Simulation summary

Calculations on a neutral Ba vacancy defect in BaTi2Sb2S (space group No. 123) (simulation box of 24 atoms) with DFT-PBEsol yield an average outward breathing displacement of the defect's nearest neighbours of -0.090 Å and a max. displacement of host atoms of 0.876 Å.
With DFT-PBEsol, we obtain for ScYAlN3 (space group Cc) an electron effective mass of 0.88 mₑ.
With PET-OMAD-S (machine-learned potential), we obtain for a neutral La vacancy defect in LaPt2Si (space group No. 166) (32-atom cell, chemical potentials of the pure elements) a formation energy E_f of 4.20 eV.
Calculations on LaY3Al4O12 (space group No. 229) with DFT-PBE yield a mh* (harmonic average over directions) of 0.789 mₑ.
Calculations on the Lu2Sc3N5(010) surface (space group No. 71) (4.6 Å slab) with DFT-PBE yield an electron affinity χ of 2.58 eV.
With revTPSS, we obtain for TaNbN2 (space group No. 5) (remark: doubtful) an electron effective mass of 0.46 mₑ.
Calculations on Ge4Te3Se (space group No. 160) with PET-OMAD-S (machine-learned potential) yield a mean atomic volume of 25.5 Å3/atom.
Calculations on Si7Ge (space group No. 215) with Tersoff (force field) yield a Hill shear modulus of 53.00 GPa, a Hill-averaged Young's modulus of 134.0 GPa, a ΔH_mix from the Fd-3m end members Si and Ge of 3.062 meV/atom, a Voigt-Reuss-Hill Poisson ratio ν_VRH of 0.264, an empirical Vickers hardness estimate of 8.002 GPa and a polycrystalline longitudinal elastic wave velocity vl of 7.759 km s⁻¹.